Compound  Case  Method  Remark  Standard deviation over sites of the formation energy (charge +1) [eV]
Cl_O defect in a-In-Ga-Zn-O with a cation ratio of In:Ga:Zn = 2:3:1  EF = E_CBM, μ referenced to ½Cl2 and ½O2  HSE06 (relaxed in HSE06)  a learned potential made the glass; not checked against measurements  0.42